* orthorhombic HfNb$_2$P [Cmcm]: r2SCAN formation energy per atom -0.85 eV atom⁻¹
* Sc3Zn4Si2 [P-62m]: r2SCAN formation energy per atom -0.61 eV atom⁻¹
* orthorhombic Pd$_3$Ag$_2$Bi [Cmmm]: LDA (remark: doubtful: it includes the strain energy of another functional's geometry) formation energy per atom -0.11 eV atom⁻¹
* rhombohedral CdSiCl$_6$ [R$\bar{3}$]: PET-MAD-S 1.6 (machine-learned potential) formation energy per atom -1.17 eV atom⁻¹
* La3Au3Sb2AsH3 [R3]: PET-MAD-S 1.6 (machine-learned potential) formation energy per atom -0.82 eV atom⁻¹
* Sc2AuIn8 [P4/mmm]: PBEsol formation energy per atom -0.29 eV atom⁻¹
* tetragonal SrAg$_2$Te$_2$ [I4/mmm]: PBEsol formation energy per atom -0.66 eV atom⁻¹
* Sn2GeS6 [P-3m1]: r2SCAN+rVV10 formation energy per atom -0.48 eV atom⁻¹
* orthorhombic ordered HfS$_{0.5}$Se$_{1.5}$ [Fmm2]: LDA (remark: doubtful: it includes the strain energy of another functional's geometry) formation energy per atom -1.09 eV atom⁻¹
* AlFeNi2C [P4/mmm]: optB86b-vdW (remark: doubtful: it includes the strain energy of another functional's geometry) formation energy per atom -0.22 eV atom⁻¹
* rhombohedral Y$_5$P [R$\bar{3}$m]: LDA (remark: doubtful: it includes the strain energy of another functional's geometry) formation energy per atom -0.44 eV atom⁻¹
* orthorhombic Mg$_3$RuPd$_2$InPb$_2$ [Amm2]: r2SCAN formation energy per atom -0.28 eV atom⁻¹